Task: estimate the HSE06 ΔSCF result for a Hf atom (bonded to 6 O at 1.97 to 2.73 Å; 2.1 Å from the defect's centre; 4.8 Å into the amorphous HfO2 from the other interface) at an O vacancy (charge +1; spin moment 1 μB; 5.5 Å into the amorphous HfO2 from the interface) in a stack of amorphous HfO2 on amorphous SiO2 (remark: atoms' shifts narrowly missed their lab check; one small model of the interface; the mean of any spin-split line; the frozen core made Hf's shifts 21% too large in test molecules).
Answer: ΔBE(Hf 4f) vs. the interior mean of defect-free amorphous HfO₂ -0.65 eV

Q: What does PBEsol ΔSCF on HSE06 geometries give for a Hf atom (bonded to 8 O at 2.04 to 2.66 Å; 4.7 Å from the defect's centre; 0.7 Å into the orthorhombic Hf0.5Zr0.5O2 from the interface) at an O vacancy with added H (charge +3; 1.4 Å into the amorphous SiO2 from the interface) in a stack of o-Hf₀.₅Zr₀.₅O₂(100)/a-SiO₂ heterostructure (remark: atoms' shifts narrowly missed their lab check; one small model of the interface; the alloy is an ordered stand-in; includes a wider rearrangement of the stack; atoms move off their sites; the passivant doesn't stay bonded at the defect; the frozen core made Hf's shifts 21% too large in test molecules)?
A: The EB(Hf 4f, with defect) − EB(Hf 4f, same atom without defect) is 1.00 eV, the Hf 4f core-level shift in the initial-state approximation, with respect to the same atom in the absence of the defect is 1.08 eV and the final-state contribution to the Hf 4f core-level shift relative to the same atom without the defect is -0.08 eV.